DFT results

Q: What does PBE0-D3(BJ)//ωB97X-D3(BJ) give for the homogeneous gas reaction in which Al(CH₃)₂Cl and Si₂H₆ swap ligands to yield AlH(CH₃)Cl and CH₃SiH₂SiH₃ (remark: not checked against measurements)?
A: The activation enthalpy at 298 K relative to the separated reactants on the singlet surface is 79.6 kJ mol⁻¹.

Q: What does PBE0-D3(BJ) give for the gas-phase reaction AlH(CH3)2 → Al(CH2)(CH3) + H2 (remark: the same calculation in ωB97M-V missed its lab check on main-group barriers)?
A: The activation enthalpy ΔH‡ at 298 K, one step is 280.9 kJ mol⁻¹ and the single-step activation entropy at 298 K and 1 bar is -9 J/(mol K).

Q: What does PW6B95-D3(BJ)//ωB97X-D3(BJ) give for the gas-phase silylation GeCl4 + Si2H6 → GeCl3SiH3 + SiH3Cl (remark: not checked against measurements)?
A: The activation enthalpy at 298 K relative to the separated reactants on the singlet surface is 200.3 kJ mol⁻¹.

Task: estimate the PBE0-D3(BJ) result for the gas-phase reaction SnH3Ph → SnH2 + C6H6 (remark: not checked against measurements).
Answer: ΔH‡_298K for a single step 202.8 kJ mol⁻¹ and single-step entropy of activation, ΔS‡, at 298 K and 1 bar -11 J/(mol K)

Q: What does r2SCAN-D4//PBE0-D3(BJ) give for the gas-phase reaction AlH2(NEtMe) → AlH3 + MeN=CHMe (remark: not checked against measurements; the saddle lies below the separated products)?
A: The ΔH‡_298K for a single step is 123.0 kJ mol⁻¹.

Q: What does ωB97M-V//PBE0-D3(BJ) give for the gas-phase reaction Al(N(CH3)2)2(MeCp) → AlH(N(CH3)2)(MeCp) + CH3NCH2 (remark: this method missed its lab check on main-group barriers)?
A: The activation enthalpy ΔH‡ at 298 K, one step is 179.4 kJ mol⁻¹.

Q: What does rev-vdW-DF2//ωB97M-V give for the gas-phase reaction Si2H6 → SiH4 + SiH2 (remark: the same calculation in ωB97M-V missed its lab check on main-group barriers; the saddle lies below the separated products)?
A: The activation enthalpy ΔH‡ at 298 K, one step is 161.3 kJ mol⁻¹.

Q: What does CCSD(T)//ωB97X-D3(BJ) give for the homogeneous gas-phase silylation step TaCl₅ + SiH₂Cl₂ → Ta(SiHCl₂)Cl₄ + HCl (remark: not checked against measurements; its basis overbinds saddles with such heavy atoms, so the barrier is probably too low)?
A: The activation enthalpy at 298 K relative to the separated reactants on the singlet surface is 151.2 kJ mol⁻¹.

Q: What does PBE0-D3(BJ) give for the gas-phase reaction MoHF5 → MoF4 + HF (remark: not checked against measurements; the products need a change of spin)?
A: The ΔH‡_298K for a single step is 70.3 kJ mol⁻¹ and the single-step entropy of activation, ΔS‡, at 298 K and 1 bar is 8 J/(mol K).

Task: estimate the ωB97M(2)//PBE0-D3(BJ) result for the gas-phase reaction Ti(NHMe)(OMe)3 → TiH(OMe)3 + HN=CH2 (remark: not checked against measurements; the saddle lies below the separated products).
Answer: ΔH‡_298K for a single step 185.4 kJ mol⁻¹

Task: estimate the PW6B95-D3(BJ)//ωB97X-D3(BJ) result for the gas-phase abstraction Ir(acac)(CO)2 + NH2 → Ir(CH3C(O)CHC(CH2)O)(CO)2 + NH3 (acac: acetylacetonate) (remark: the same calculation in ωB97M-V missed its lab check on activation energies).
Answer: enthalpy of the doublet transition state relative to the separated reactants at 298 K 17.5 kJ mol⁻¹

Q: What does PBE0-D3(BJ)//ωB97X-D3(BJ) give for the gas-phase ligand exchange Ni(CH2CHCH2)Cp + SiH2Cl2 → NiHCp + SiHCl2CH2CHCH2 (remark: not checked against measurements; the saddle lies below the separated products; part of the path wasn't followed, so the barrier may be higher)?
A: The activation enthalpy at 298 K relative to the separated reactants on the singlet surface is 71.9 kJ mol⁻¹.